DFT results

Formula	Space group	System	Theory	Remark	Result
H_i point defect near the interface of a-HfO2 on a-InGa3Zn2O8	-	1.4 Å inside a-InGa3Zn2O8 from interface 1, coordinated by 1 O (q = +1) or by 1 In and 1 Zn (q = -1)	HSE	one site in one model; one charge is only metastable; this method missed its lab check	(+1/0) charge transition level above the VBM of amorphous InGa3Zn2O8 5.96 eV; trap depth below the conduction band of amorphous InGa3Zn2O8, +1/0 transition -3.10 eV; (+1/0) charge transition level above the VBM of amorphous HfO2 5.44 eV; trap depth below the conduction band of amorphous HfO2, +1/0 transition 0.11 eV
reaction Mo(N(CH3)2)N* → MoN* + N(CH3)2* on Mo/N-terminated β-Mo2N(001)	-	-	rev-vdW-DF2	-	stretched Mo-N bond length in the TS geometry (bond breaking) 2.89 Å; imaginary frequency of the transition state (magnitude, rigid slab) 226 cm^-1; net Bader charge of the adsorbate at the transition state -0.93 e; ZPVE correction to the forward barrier height -0.05 eV
the gas-phase ion-pair formation e⁻ + GeH2(thf) → GeH(thf)⁺ + H⁻ + e⁻	-	thf: tetrahydrofuran	B2GP-PLYP-D3(BJ)//ωB97X-D3(BJ)	not checked against measurements	thermochemical onset at 0 K 8.16 eV
TaN	P-6m2	randomly placed Cl atoms on N sites, 11.8 per 100 lattice sites, or 24% of the N sites	GGA-PBEsol	the lattice partly rebuilt itself on relaxing; a cell changed shape, which a film might not allow; not fully relaxed	RMS atomic displacement from lattice sites 0.31 Å; largest principal strain against the perfect crystal at equal volume (in any cell, uncertain by up to 2 points) 7.5 %